DFT results

Compound, Symmetry, System, Method, Work function [eV]
RhCo, R-3m, "(11-20) surface, 7.8 Å film", DFT-PBEsol, 4.49